Simulation summary

When Ag9BS6 (P1) is calculated with DFT (r2SCAN), the C11 is 74.7 GPa, the C12 is 47.2 GPa, the C13 is 44.5 GPa, the C22 is 86.5 GPa, the C23 is 48.5 GPa and the C33 is 75.9 GPa. We ran DFT (r2SCAN) on BaNiZn2 (Cmcm) and found that its C44 is 19.5 GPa, its C55 is 40.6 GPa and its C66 is 18.4 GPa. When Cu6MnZn2 (C2/m) is calculated with DFT (r2SCAN), the C44 is 83.8 GPa, the C55 is 44.0 GPa, the C66 is 87.6 GPa, the C15 is 27.6 GPa, the C25 is -0.6 GPa and the C35 is -26.2 GPa. When C11H14Cl2O (P21) is calculated with r2SCAN+rVV10, the C44 is 6.5 GPa, the C55 is 5.1 GPa, the C66 is 7.5 GPa, the C15 is 0.7 GPa, the C25 is -0.4 GPa and the C35 is 4.4 GPa. We ran DFT (r2SCAN) on MoNb4Sb4 (I4/m) and found that its C16 is 12.0 GPa. We ran DFT (r2SCAN) on AlSbTa6 (Pm-3) and found that its C11 is 296 GPa, its C12 is 141 GPa and its C44 is 39.6 GPa. When BaZn2AlGe (Imm2) is calculated with DFT (r2SCAN), the C11 is 110 GPa, the C12 is 29.6 GPa, the C13 is 39.4 GPa, the C22 is 94.4 GPa, the C23 is 37.1 GPa and the C33 is 91.0 GPa. When Li2Sn(OH)6·2H2O (P21/c) is calculated with DFT (r2SCAN), the C11 is 72.9 GPa, the C12 is 21.6 GPa, the C13 is 28.3 GPa, the C22 is 44.6 GPa, the C23 is 23.7 GPa and the C33 is 74.2 GPa. We ran r2SCAN+rVV10 on C9H10HoN3O9 (P-1) and found that its C11 is 54.3 GPa, its C12 is 29.3 GPa, its C13 is 28.9 GPa, its C22 is 37.4 GPa, its C23 is 25.7 GPa and its C33 is 55.3 GPa. We ran DFT (r2SCAN) on ZrCrGe (Pnma) and found that its C11 is 229 GPa, its C12 is 92.5 GPa, its C13 is 57.6 GPa, its C22 is 164 GPa, its C23 is 86.8 GPa and its C33 is 232 GPa. We ran r2SCAN+U on MgNiO6Y2 (R-3) and found that its C11 is 298 GPa, its C12 is 123 GPa, its C13 is 87.8 GPa, its C33 is 283 GPa, its C44 is 64.1 GPa and its C14 is -23.3 GPa. We ran DFT (r2SCAN) on O12Pb4TiZr3 (P1) and found that its C44 is 34.0 GPa, its C55 is 37.6 GPa, its C66 is 39.9 GPa, its C14 is 25.7 GPa, its C15 is 9.8 GPa and its C16 is -8.7 GPa. When As4Cs2Mg3Sn (Cm) is calculated with r2SCAN+rVV10, the C44 is 16.3 GPa, the C55 is 20.0 GPa, the C66 is 26.2 GPa, the C15 is 2.8 GPa, the C25 is -8.5 GPa and the C35 is -1.0 GPa. We ran DFT (r2SCAN) on AsP2Ru3Sc3 (P-62m) and found that its C11 is 323 GPa, its C12 is 106 GPa, its C13 is 120 GPa, its C33 is 298 GPa and its C44 is 97.2 GPa. We ran r2SCAN+rVV10 on Ba2P2Pt (C2/m) and found that its C11 is 103 GPa, its C12 is 35.3 GPa, its C13 is 44.0 GPa, its C22 is 122 GPa, its C23 is 37.6 GPa and its C33 is 97.5 GPa. When N2Re (P21/c) is calculated with DFT (r2SCAN), the C44 is 263 GPa, the C55 is 300 GPa, the C66 is 277 GPa, the C15 is 42.9 GPa, the C25 is 25.8 GPa and the C35 is 22.1 GPa. We ran r2SCAN+U on AgF6Mo (P-1) and found that its C24 is 3.7 GPa, its C25 is 3.8 GPa, its C26 is -0.5 GPa, its C34 is -1.0 GPa, its C35 is -0.5 GPa and its C36 is 0.2 GPa. We ran DFT (r2SCAN) on La2Pt6Sn (C2/m) and found that its C46 is -3.2 GPa. We ran DFT (r2SCAN) on CrPd2Pt8 (C2/m) and found that its C46 is -1.5 GPa. When Zr4CoCuP2 (Pm) is calculated with DFT (r2SCAN), the C11 is 292 GPa, the C12 is 94.8 GPa, the C13 is 83.5 GPa, the C22 is 260 GPa, the C23 is 113 GPa and the C33 is 234 GPa. We ran DFT (r2SCAN) on AgAl3Sc3Sn2 (P-62m) and found that its C11 is 129 GPa, its C12 is 65.0 GPa, its C13 is 57.7 GPa, its C33 is 148 GPa and its C44 is 53.8 GPa. When B2FeMn (Pmn21) is calculated with DFT (r2SCAN), the C11 is 515 GPa, the C12 is 152 GPa, the C13 is 111 GPa, the C22 is 385 GPa, the C23 is 96.0 GPa and the C33 is 439 GPa. We ran r2SCAN+rVV10 on Ba8Rh2O (C2/m) and found that its C44 is 3.6 GPa, its C55 is 2.4 GPa, its C66 is 11.9 GPa, its C15 is 2.0 GPa, its C25 is -2.3 GPa and its C35 is 0.0 GPa. When Fe2Pd6Ga (Fmmm) is calculated with DFT (r2SCAN), the C44 is 84.7 GPa, the C55 is 38.3 GPa and the C66 is 85.2 GPa.